The etch step (*Si)SiCl3 + HCl(g) → *SiH + SiCl4(g) (HCl breaking the last Si-Si back bond; once the site has reacted with 2 Cl2; Ge in place of one of the site's Si neighbours) on Si(100)-(2×1):Cl with one Cl on each dimer atom (surface area of 1.18 nm² per cell) was studied in r2SCAN+rVV10 (remark: includes the strain of a crowded layer; other bonds change too), where its zero-point correction to the reaction energy (from the separated reactants to the separated products) equals 0.06 eV. Within r2SCAN+rVV10, the etch step (*Si)2(*SiCl)GeCl + Cl(g) → Ge-Cl-Si, with the radical bridging the two atoms whose bond has parted (Cl• breaking the Ge-Si dimer bond, from the Ge side) on Si₀.₅Ge₀.₅(100)-(2×1), with one Cl on each dimer atom (Ge site, starting bonds (Å): Cl 2.16, Si 2.40, Si 2.41, Si 2.46, cell 1.22 nm²) (remark: its electronic state is in doubt; one random arrangement of the alloy; other bonds change too; without the halogen atom's spin-orbit coupling) is found to have a zero-point correction to the reaction energy (from the separated reactants to the product) of 0.04 eV. Within r2SCAN+rVV10, the reaction SiCl2(g) → SiCl2* (addition to dangling bonds; the Si atom bridges the two sites) at an atom of a step's edge and a top atom bonded to it (bare Si and bare C) on otherwise H-covered 4H-SiC(000-1) with bilayer steps (2.62 nm² cell) is found to have a zero-point correction to the reaction energy (from the separated reactants to the product) of 0.08 eV.